DFT results

Within optB88-vdW, the (001) surface of RuO2 (space group P42/mnm) (7.7 Å film) is found to have an E_surf of 2.11 J/m².